Computed values

K2SrPbO4 (P2/m)
functional: DFT (r2SCAN)
computed band gap: 1.47 eV

Ti2NbTe6 (C2/m)
functional: hybrid DFT (HSE06)
computed band gap: 0.00 eV

Ru$_7$Sb$_6$Ti$_4$ (Im$\bar{3}$m)
functional: hybrid DFT (HSE06)
computed band gap: 0.00 eV

Bi2Se2S (Immm)
functional: hybrid DFT (HSE06)
computed band gap: 0.80 eV

Au$_2$Pd$_3$Pt$_2$ (P$\bar{1}$)
functional: DFT (r2SCAN)
computed band gap: 0.00 eV

sodium triniobate (NaNb$_3$O$_8$) (Ibam)
functional: GW (G0W0@r2SCAN)
computed band gap: 3.88 eV

MnKTeO6 (P312)
functional: hybrid DFT (HSE06)
computed band gap: 1.20 eV

Ag$_5$F$_8$Li$_3$ (R$\bar{3}$m)
functional: hybrid DFT (HSE06)
computed band gap: 1.39 eV

CrP$_4$Si$_4$ (P1)
functional: hybrid DFT (HSE06)
computed band gap: 0.00 eV

K2TeO4 (Fddd)
functional: hybrid DFT (HSE06)
computed band gap: 4.71 eV

CaIn$_2$Sc$_2$ (P4/mbm)
functional: DFT (r2SCAN)
computed band gap: 0.00 eV

BaO$_8$P$_2$Zr (P$\bar{3}$)
functional: hybrid DFT (HSE06)
computed band gap: 6.25 eV